Formula, Case, Functional, Remark, Result
aqueous cleavage of the Si-O bond of Si(OSiH3)2(O⁻)-OSiH3 (a cluster model of SiO2 in an alkali) by water, "3 further explicit waters, in pure water, associative path", PBE0-D3(BJ)/SMD//B3LYP-D4, this method missed its lab check, Gibbs free energy of the reactant complex relative to the separated reactants at 25 °C -25.7 kJ/mol; Gibbs free energy difference ΔG at 25 °C of transition state 1 (Si-O formation accompanied by H transfer) with respect to the sum of the isolated reactants 51.9 kJ/mol; Gibbs energy of the addition intermediate at 25 °C measured from the isolated reactants 8.3 kJ/mol; Gibbs free energy of TS2 (Si–O bond cleavage) relative to the separated reactants at 25 °C 35.0 kJ/mol; ΔG_PC relative to isolated reactants (T = 25 °C) -14.6 kJ/mol
bare GaN(10-10), "ordered monolayer of the carboxylic acid C5H10O2 (R-COOH → RCOO* + H*, R = butyl, H* on a surface anion), 2.43 molecules per nm², 2 per cell", rev-vdW-DF2, not checked against measurements, energy change per molecule on reaction of the gas with the uncoated surface (negative if energy is released) -3.70 eV; grafting energy per unit area from the vapour onto the ungrafted surface (negative = favourable) -9.0 eV/nm²
hexagonal boron nitride, "C atom occupying a B lattice site next to a C atom occupying a B lattice site, at the measured lattice, charge +1, spin 1/2, about C2v symmetry, nucleus: B with 3 N at 1.43 to 1.46 Å, 2.46 Å from the atom with the most spin", r2SCAN on HSE06 geometries, -, e²qQ/h for ¹¹B 3.61 MHz; atomic spin population (Voronoi partitioning) 0.003 electrons
ZnSnO₃ glass, "one H2O molecule, at one cell's bottleneck, in a ring of 3 Sn, 2 Zn and 5 O atoms, centred 1.67 Å from the nearest atom of the undisturbed glass, closest contact H to O 1.27 Å", PBE0-D3(BJ) on r2SCAN+rVV10 geometries, "not checked against measurements; a learned potential made the glass; bonds of the glass change; for the intact gas, which may also react with the glass; the energy may include a settling of the glass; a lower site may be missing", "diffusion barrier (highest point on the lowest-barrier path through the glass, relative to the lowest-energy site) 2.96 eV"